{"compound": "gas-phase dissociation Mo(NtBu)H⁺ → Mo(NtBu) + H⁺", "method": "ωB97M-V//ωB97X-D3(BJ)", "remark": "not checked against measurements; a ground state's spin is unsure", "dissociation energy at 0 K [eV]": 9.95}
{"compound": "nickel silicide (NiSi)", "space_group": "No. 62", "system": "free-standing wire, 0.57 nm across and running along [001],, periodic Ni₆Si₆ cell of 12 atoms, current parallel to the wire, at 300 K", "method": "DFT (r2SCAN)", "remark": "not checked against measurements; partly reconstructed from the ideal cut; magnetic here, unlike the bulk, perhaps spuriously; functionals differ widely on its moments; its moments gain little, and may vanish with more k-points", "ballistic conductance for a Fermi level shift of -0.2 eV [G₀]": 1.49, "ballistic conductance for a Fermi level shift of -0.1 eV [G₀]": 1.44, "ballistic conductance for a Fermi level shift of +0.1 eV [G₀]": 0.965, "ballistic conductance for a Fermi level shift of +0.2 eV [G₀]": 0.772}
{"compound": "Co(CO)₃ + HI → CoHI(CO)₃ (gas phase, oxidative addition)", "method": "transition-state theory with Eckart tunneling on r²SCAN-D4//ωB97X-D3(BJ)", "remark": "the same calculation in ωB97M-V missed its lab check on rates; overstated, as the saddle lies below the reactants; may be far slower at low pressure", "log10(k_∞/cm³ molecule⁻¹ s⁻¹) at 100 °C": -9.6, "log10(k_∞/cm³ molecule⁻¹ s⁻¹) at 200 °C": -9.7, "log10(k_∞/cm³ molecule⁻¹ s⁻¹) at 300 °C": -10.0, "log10(k_∞/cm³ molecule⁻¹ s⁻¹) at 400 °C": -10.3}
{"compound": "a free-standing (001) film of 3 cation layers cut from tetragonal (P42/nmc) ZrO2", "system": "indexed on a 3.6 × 3.6 × 5.2 Å cell, bare", "method": "one-shot HSE06 on r²SCAN+rVV10 orbitals and geometries", "remark": "not checked against measurements", "γ_surf (mean of both faces) [J/m²]": 1.2, "energy measured from that of the bulk P21/c monoclinic structure [meV per cation]": 755.5, "bulk energy of the parent phase with respect to monoclinic P21/c bulk [meV per cation]": 96.6}
{"compound": "TiF₄ adsorbed on OH-terminated amorphous HfO₂ (6.7 OH nm⁻²)", "system": "associative (non-dissociative) adsorption at 0.84 nm⁻²", "method": "r²SCAN+rVV10", "remark": "partly dissociated, with a bond stretched by over 18%; one small patch, and a learned potential made the glass; a bond of the surface opens", "substrate deformation energy E_def,sub [eV]": 2.90, "adsorbate preparation energy [eV]": 2.76, "interaction energy (E_int) of the distorted fragments, adsorbate and surface [eV]": -8.18, "change in nonlocal dispersion energy on adsorption [eV]": -0.36, "ΔZPE_ads [eV]": 0.04, "harmonic wavenumber of the highest-frequency adsorbate mode [cm-1]": 716}
{"compound": "zinc-blende GeSi", "space_group": "F-43m", "system": "Mn on Si's site, ordered model, neutral, 3 unpaired electrons", "method": "PBEsol (partly with r²SCAN force constants) + T-matrix and Boltzmann transport", "remark": "the same calculation in r2SCAN missed its lab check; leaves out scattering by the defect's spin or reorientation; rough, as its electronic state depends on the k-points; the real, disordered material conducts heat much less well", "phonon thermal conductivity at 300 K and a defect density of 1 × 10¹⁷ cm⁻³ [W m-1 K-1]": 106, "lattice thermal conductivity (LTC) with 1 × 10^18 defects/cm^3 at T = 300 K [W m-1 K-1]": 92.5, "κ_lat(300 K) at a defect concentration of 1×10¹⁹ cm⁻³ [W m-1 K-1]": 60.1, "lattice thermal conductivity at 300 K for a defect concentration of 1 × 10²⁰ cm⁻³ [W m-1 K-1]": 25.6}
{"compound": "gaseous Cu(Me-amd)", "system": "Me-amd: N,N'-dimethylacetamidinate", "method": "PBE0-D3(BJ)", "electric dipole moment [D]": 0.30, "orbital energy of the HOMO, ε_HOMO [eV]": -5.13, "computed HOMO–LUMO energy gap [eV]": 3.56, "E_ZPE [kJ/mol]": 341.4, "entropy S°(T) at T = 298 K [J/(mol K)]": 403}
{"compound": "initially bare Ru(0001), after adsorbing 5.3 Cl per nm²", "system": "removal of one surface atom as RuCl4(g), 0.76 nm² cell", "method": "rev-vdW-DF2//r²SCAN+rVV10", "remark": "not checked against measurements; an upper bound", "lowest removal energy found among the sites, with any ligands supplied by the surface [eV]": 10.35}